Computed values

r²SCAN predicts that YAuC2 (Amm2) (constrained to the YRhC2 lattice) has an electronic density of states near the Fermi level (within about 0.2 eV) of 0.222 states/eV per atom, an avg. Fermi velocity vF of 5.534 10⁵ m/s, a Drude plasma energy ħω_p averaged over directions of 3.978 eV and a (ρλ)_avg over directions of 19.66 10⁻¹⁶ Ω m².

r²SCAN gives C15 NbCr2 (Fd-3m) (uniaxial strain ε = -1.2% along [110]) an electronic density of states near the Fermi level (within about 0.2 eV) of 0.992 states/eV per atom, an E(ε) − E(0) of 1.121 meV atom⁻¹ and a uniaxial stress (+ tensile, − compressive) of -2.256 GPa.

MS0 predicts that WNb2Al (P4/mmm) has an electronic density of states near the Fermi level (within about 0.2 eV) of 0.672 states/eV per atom and an avg. Fermi velocity vF of 3.226 10⁵ m/s.

PBEsol+SOC predicts that VAg (P4/nmm) (constrained to the TiAg lattice) has an electronic density of states near the Fermi level (within about 0.2 eV) of 1.129 states/eV per atom, a largest on-site spin moment of 0.837 μ_B and a maximum magnitude of the site-projected orbital moment of 0.029 μ_B.

r²SCAN gives NiPtAs2 (P-3m1) an electronic density of states near the Fermi level (within about 0.2 eV) of 0.528 states/eV per atom and an avg. Fermi velocity vF of 5.895 10⁵ m/s.

PBEsol gives Si2CGe (Fmm2) (uniaxial strain ε = -0.8% along [001]) an electronic density of states near the Fermi level (within about 0.2 eV) of 0.070 states/eV per atom, an E(ε) − E(0) of 0.515 meV atom⁻¹ and a uniaxial stress (+ tensile, − compressive) of -1.289 GPa.

r²SCAN gives Pt6InGe (P4/mmm) an electronic density of states near the Fermi level (within about 0.2 eV) of 0.507 states/eV per atom.

HSE06 predicts that CuAl4 (P-6m2) has an electronic density of states near the Fermi level (within about 0.2 eV) of 0.333 states/eV per atom.

r²SCAN+SOC gives HfScIn (P4/nmm) an electronic density of states near the Fermi level (within about 0.2 eV) of 0.857 states/eV per atom.

HSE06 gives HfPt2Au (I4/mmm) ((001)-plane biaxial strain: +1%, cell clamped out of plane) an electronic density of states near the Fermi level (within about 0.2 eV) of 0.236 states/eV per atom, an avg. Fermi velocity vF of 8.278 10⁵ m/s, an E(ε) − E(0) of 4.782 meV atom⁻¹ and a mean in-plane stress σ∥ (positive = tensile) of 4.490 GPa.

r²SCAN predicts that Zr4TiZn (P4/mmm) has an electronic density of states near the Fermi level (within about 0.2 eV) of 1.183 states/eV per atom, a Drude plasma energy ħω_p averaged over directions of 3.865 eV, an ωp (basal plane) of 4.248 eV, a c-axis unscreened plasma energy of 2.951 eV, a (ρλ)_avg over directions of 11.42 10⁻¹⁶ Ω m² and an ab-plane ρ × λ of 9.062 10⁻¹⁶ Ω m².

HSEsol predicts that Nb4B2SnGe (P-6m2) has an electronic density of states near the Fermi level (within about 0.2 eV) of 0.446 states/eV per atom.

rVV10 predicts that Hf3S2SeTe3 (R3) has an electronic density of states near the Fermi level (within about 0.2 eV) of 0.183 states/eV per atom, a shear modulus (VRH average) of 20.07 GPa, a VRH Young's modulus of 49.83 GPa, an elastic stiffness constant C11 of 93.06 GPa, an elastic stiffness constant C12 of 19.46 GPa and an elastic stiffness constant C13 of 12.19 GPa.

BEEF-vdW predicts that Cu7Ge (Fm-3m) (sheared by +0.75% between the [110] and [001] axes) has an electronic density of states near the Fermi level (within about 0.2 eV) of 0.268 states/eV per atom, an E(ε) − E(0) of 0.163 meV atom⁻¹ and a shearing stress of 0.549 GPa.

r²SCAN predicts that CuAsSe (P-3m1) has an electronic density of states near the Fermi level (within about 0.2 eV) of 0.282 states/eV per atom, a Drude plasma energy ħω_p averaged over directions of 3.176 eV, an ωp (basal plane) of 3.215 eV, a c-axis unscreened plasma energy of 3.097 eV, a (ρλ)_avg over directions of 27.77 10⁻¹⁶ Ω m² and an ab-plane ρ × λ of 26.77 10⁻¹⁶ Ω m².

r²SCAN+D3(BJ) predicts that Ag3Pd (Pm-3m) (remark: doubtful) has an electronic density of states near the Fermi level (within about 0.2 eV) of 0.244 states/eV per atom and an avg. Fermi velocity vF of 9.929 10⁵ m/s.

r²SCAN gives CaCuO2 (P4/mmm) (-1.5% uniaxial strain along [110]) an electronic density of states near the Fermi level (within about 0.2 eV) of 0.169 states/eV per atom, an avg. Fermi velocity vF of 6.898 10⁵ m/s, an E(ε) − E(0) of 2.765 meV atom⁻¹ and a uniaxial stress (+ tensile, − compressive) of -5.116 GPa.

OFR2 predicts that Nb6C3N (R3) has an electronic density of states near the Fermi level (within about 0.2 eV) of 0.535 states/eV per atom.

LDA gives PdO2F (C222_1) an electronic density of states near the Fermi level (within about 0.2 eV) of 0.484 states/eV per atom.

HSE06 predicts that LaIr3Pt2 (P6/mmm) (constrained to the LaIr3Ni2 lattice) has an electronic density of states near the Fermi level (within about 0.2 eV) of 0.542 states/eV per atom.

HSE06 gives LaYGa2Si2 (P-3m1) (on the lattice of LaYGa2Al2) an electronic density of states near the Fermi level (within about 0.2 eV) of 0.210 states/eV per atom.

HSE06 gives SrPdRuGe2 (I-4m2) (constrained to the SrNiRuGe2 lattice) an electronic density of states near the Fermi level (within about 0.2 eV) of 0.227 states/eV per atom.

LAK predicts that CrPb2 (P6_422) (remark: doubtful) has an electronic density of states near the Fermi level (within about 0.2 eV) of 0.472 states/eV per atom.

vdW-DF-cx predicts that Sc2PdAu (P4/mmm) has an electronic density of states near the Fermi level (within about 0.2 eV) of 0.804 states/eV per atom and an avg. Fermi velocity vF of 4.873 10⁵ m/s.